Computed values

FE Hf0.5Zr0.5O2(111) (Pca2_1) between (111)-oriented iridium plates with no voltage across them, 6 cation planes thick, ordered alloy, fcc Ir strained to fit the film, abrupt single-domain model, polarization counted from cubic fluorite, with 1/2 O removed and 1/2 F added for each outermost cation at its top interface, polarized away from the top interface, at the interface that the polarization points away from
functional: r2SCAN+rVV10
remark: not checked against measurements
largest outward offset of the film's O from its terminal cation layer: 0.80 Å

a shorted capacitor of polar (Pca21) ZrO2 (001) between W(110) electrodes, 8 cation planes thick, bcc W strained to fit the film, abrupt single-domain model, polarization counted from cubic fluorite, with 1/2 O removed and 1/2 N added for each outermost cation at its top interface, polarized toward the top interface, at the interface that the polarization points toward
functional: r2SCAN+rVV10
remark: not checked against measurements
largest outward offset of the film's O from its terminal cation layer: 0.46 Å

ferroelectric Pca2_1 ZrO2(001) film sandwiched between Ti-terminated TiN(111) electrodes under short-circuit conditions, 8 cation planes thick, rock-salt TiN strained to fit the film, abrupt single-domain model, polarization counted from cubic fluorite, with 1/2 O removed and 1/2 F added for each outermost cation at its top interface, polarized away from the top interface, at the interface that the polarization points away from
functional: r2SCAN+rVV10
remark: not checked against measurements
largest outward offset of the film's O from its terminal cation layer: 1.76 Å

ferroelectric Pca2_1 Hf0.5Zr0.5O2(001) film sandwiched between Ta-terminated TaN(111) electrodes under short-circuit conditions, 8 cation planes thick, ordered alloy, rock-salt TaN strained to fit the film, abrupt single-domain model, polarization counted from cubic fluorite, with 1/2 F added for each outermost cation at its top interface, polarized toward the top interface, at the interface that the polarization points toward
functional: r2SCAN+rVV10
remark: not checked against measurements; an electrode reconstructed; the film reconstructed here
largest outward offset of the film's O from its terminal cation layer: 1.55 Å